the aqueous cleavage of the Zr-O bond of Zr(OH)3-OSi(OH)3 (a cluster model of a silicate of Zr) by HF with H3O⁺, 3 further explicit waters, etchant at 1 mol/L, its parts already together, a path on which the metal first binds the new group; ωB97M-V/SMD//B3LYP-D4 (remark: this method missed its lab check; the metal has fewer neighbors than in many solids, so may react far more easily than its film; the metal may hold too few waters; ωB97M-V's barriers on metals are below measured ones; forms with a further bridge, which can be much lower, were left out); gas-phase electronic part of the Gibbs energy barrier at 25 °C: 99.8 kJ/mol; continuum solvation part of the Gibbs energy barrier at 25 °C: -33.2 kJ/mol; zero-point part of the Gibbs energy barrier at 25 °C: -3.2 kJ/mol; thermal enthalpy part of the Gibbs energy barrier at 25 °C: -2.5 kJ/mol; entropic (-TΔS) part of the Gibbs energy barrier at 25 °C: 5.2 kJ/mol
unsupported (010) nanosheet comprising 6 cationic layers of m-HfO2 (P21/c), with 2 × (O added as a peroxide) on each face per 26 Å² cell; one-shot HSE06 on r2SCAN+rVV10 orbitals and geometries (remark: this method missed its lab check; the k-mesh can miss a band edge); ionisation energy (from the bulk band edge, mean of both faces): 8.89 eV